First-principles data

Co3IrPt4Si4 (I-42m) by DFT (LDA) (remark: doubtful: it includes the strain energy of another functional's geometry) → energy of mixing from CoPtSi and IrPtSi in the P4/nmm structure 4.344 meV/atom